| Compound | Symmetry | Case | Theory | Remark | Surface energy [J/m2] |
|---|---|---|---|---|---|
| Zr3HfMg2N6 | C2/m, No. 12 | (010)-oriented surface, film thickness 9.5 Å | SevenNet-0 (machine-learned potential) | - | 1.63 |
| Pd6Zn2B | Fm-3m | (111) surface, 9.1 Å film | r2SCAN+D3(BJ)-ATM | - | 1.63 |
| CrRu3 | P63/mmc | (0001) surface, 8.4 Å film | SevenNet-0 (machine-learned potential) | - | 2.34 |
| NiCs2Cl5 | I4mm, No. 107 | (100)-oriented surface, film thickness 7.2 Å | PET-OMat-S (machine-learned potential) | - | 0.09 |
| Hf2Y2N3 | C2/m, No. 12 | (001)-oriented surface, film thickness 5.5 Å | DFT-LDA | doubtful: it includes the strain energy of another functional's geometry | 2.22 |
| In4P2AsSb | P3m1, No. 156 | (11-20)-oriented surface, film thickness 10.7 Å | r2SCAN meta-GGA | - | 0.45 |
| KInTe2 | I4/mcm | (100) surface, 8.6 Å film | r2SCAN meta-GGA | - | 0.19 |
| rubidium tetrabromoaurate(III) | P21/c, No. 14 | (001)-oriented surface, film thickness 8.7 Å | r2SCAN meta-GGA | - | 0.09 |
| MnMoAs | F-43m, No. 216 | (110)-oriented surface, film thickness 11.9 Å | PET-OMat-S (machine-learned potential) | - | 1.81 |
| SrCa2Zn2Si2 | R-3m | (11-20) surface, 8.3 Å film | MACE-MPA-0 (machine-learned potential) | - | 0.80 |
| In4Ir5Fe | P4/mmm, No. 123 | (101)-oriented surface, film thickness 11.9 Å | HSE06 hybrid DFT | doubtful: it includes the strain energy of another functional's geometry | 2.15 |
| MnMo2V6 | C2/m, No. 12 | (010)-oriented surface, film thickness 6.4 Å | r2SCAN meta-GGA | - | 2.91 |
| AuCuCs2I6 | I4/mmm, No. 139 | (100)-oriented surface, film thickness 16.1 Å | r2SCAN+D4 | doubtful: it includes the strain energy of another functional's geometry | 0.14 |
| Cu2MgSiS4 | I-42m, No. 121 | (100)-oriented surface, film thickness 5.4 Å | PET-OMAD-S (machine-learned potential) | - | 0.93 |
| Al3FeSc4 | P4/mmm, No. 123 | (110)-oriented surface, film thickness 9.1 Å | HSE06 hybrid DFT | doubtful: it includes the strain energy of another functional's geometry | 1.28 |
| GaAgAu2Ba | I-4m2, No. 119 | (100)-oriented surface, film thickness 6.7 Å | HSE06 hybrid DFT | doubtful: it includes the strain energy of another functional's geometry | 0.65 |
| PuMn2Si2 | I4/mmm | (100) surface, 5.7 Å film | PBEsol+SOC | doubtful: the run may have ended in a false, metastable or unconverged electronic or spin state | 2.41 |
| yttrium disulfide | P21/c, No. 14 | (001)-oriented surface, film thickness 11.6 Å | DFT-LDA | doubtful: it includes the strain energy of another functional's geometry | 1.10 |
| GaHfSc2 | P4/mmm, No. 123 | (110)-oriented surface, film thickness 4.5 Å | DFT (PBEsol) | - | 1.36 |
| NiPt2Fe | I-4m2, No. 119 | (100)-oriented surface, film thickness 9.3 Å | r2SCAN+rVV10 | - | 2.59 |
| Nb2Co3Sn | P63/mmc | (10-10) surface, 8.6 Å film | DFT-LDA | doubtful: it includes the strain energy of another functional's geometry | 3.01 |
| strontium zincate | Pnma, No. 62 | (010)-oriented surface, film thickness 6.6 Å | SevenNet-0 (machine-learned potential) | - | 0.77 |
| CoCaLiH6 | F-43m, No. 216 | (110)-oriented surface, film thickness 4.7 Å | LAK | doubtful: it includes the strain energy of another functional's geometry | 0.60 |
| W2Al | P-3m1 | (11-20) surface, 11.1 Å film | EAM (force field) | - | 1.74 |